Calculated properties

* orthorhombic Cd2TaO3(BO3) [Cmcm, orthorhombic]: r2SCAN density 6.91 g/cm³, energy above competing phases 135 meV/atom, cohesive energy 5.50 eV/atom
* Cr2VF6 [P21/c]: r2SCAN density 3.94 g/cm³, energy above competing phases 62 meV/atom, cohesive energy 4.67 eV/atom
* orthorhombic LaInBr4 [Pmc21, orthorhombic]: optB86b-vdW density 5.15 g/cm³, energy above competing phases 47 meV/atom
* hexagonal RbCr2SbTe2 [P63/mmc, hexagonal]: r2SCAN+rVV10 density 5.71 g/cm³, cohesive energy 3.25 eV/atom, states at Fermi level 0.156 per eV per atom
* rhombohedral Ge2SbTe2 [R-3m, rhombohedral]: r2SCAN+D4 density 6.44 g/cm³, energy above competing phases 113 meV/atom, states at Fermi level 0.08 per eV per atom
* monoclinic KNbV2O8 [C2/m, monoclinic]: r2SCAN+rVV10 density 3.16 g/cm³, energy above competing phases 11 meV/atom, cohesive energy 6.03 eV/atom
* cubic MnNi6CuH2 [Fm-3m, cubic]: r2SCAN density 8.53 g/cm³, energy above competing phases 44 meV/atom, cohesive energy 4.01 eV/atom, states at Fermi level 0.77 per eV per atom
* VSeI [P-3m1]: r2SCAN+rVV10 density 5.30 g/cm³, energy above competing phases 92 meV/atom, cohesive energy 3.82 eV/atom
* SrHg2F6 [P-62m]: r2SCAN+rVV10 density 8.41 g/cm³, energy above competing phases 4 meV/atom, cohesive energy 3.50 eV/atom
* Au2CdIn2Bi [R3m]: r2SCAN density 10.50 g/cm³, energy above competing phases 44 meV/atom, cohesive energy 2.68 eV/atom, states at Fermi level 0.417 per eV per atom
* hexagonal TbNiSb [P63/mmc, hexagonal]: r2SCAN density 8.89 g/cm³, energy above competing phases 104 meV/atom, states at Fermi level 0.40 per eV per atom
* rhombohedral Lu2Co15Zn2 [R-3m, rhombohedral]: r2SCAN density 9.47 g/cm³, energy above competing phases 33 meV/atom, cohesive energy 4.42 eV/atom, states at Fermi level 0.76 per eV per atom